DFT results

P2YZr (space group #166), (10-10) slab, slab thickness = 8.8 Å
functional: HSE06
remark: doubtful: it includes the strain energy of another functional's geometry
surface energy: 1.94 J/m2